According to PBEsol with a finer k-mesh on r2SCAN+rVV10 geometries, a wurtzite-phase Al₀.₆₇Sc₀.₃₃N(0001) layer between two aluminum (111) contacts held at the same potential (8 cation planes thick, ordered alloy with zigzag chains of the rarer cation, fcc Al strained to fit the film, abrupt single-domain model, with 1/3 N removed for each outermost cation at its top interface) (remark: not checked against measurements; an electrode reconstructed) has an energy difference between the polarities (polarized up minus down) of 0.26 J/m². According to PBEsol with a finer k-mesh on r2SCAN+rVV10 geometries, an orthorhombic (Pca2_1) Hf₀.₅Zr₀.₅O₂(001) ferroelectric capacitor with Mo(110) electrodes at zero bias (8 cation planes thick, ordered alloy, bcc Mo strained to fit the film, abrupt single-domain model, polarization counted from cubic fluorite, with Y in place of all the outermost cations and 1/2 O removed for each outermost cation at its top interface) (remark: not checked against measurements) has an energy difference between the polarities (polarized up minus down) of -0.69 J/m². According to PBEsol with a finer k-mesh on r2SCAN+rVV10 geometries, tetragonal (P4mm) PbTiO₃(001) sandwiched between short-circuited Pt(001) electrodes (16 cation planes thick, ending in TiO2 below and PbO above, fcc Pt strained to fit the film, abrupt single-domain model) (remark: not checked against measurements) has an energy difference between the polarities (polarized up minus down) of -0.93 J/m². According to PBEsol with a finer k-mesh on r2SCAN+rVV10 geometries, a shorted capacitor of polar (Pca21) Hf0.5Zr0.5O2 (111) between Ru(0001) electrodes (6 cation planes thick, ordered alloy, hcp Ru strained to fit the film, abrupt single-domain model, polarization counted from cubic fluorite, with Y in place of all the outermost cations and 1/2 O removed for each outermost cation at its top interface) (remark: not checked against measurements) has an energy difference between the polarities (polarized up minus down) of -0.13 J/m².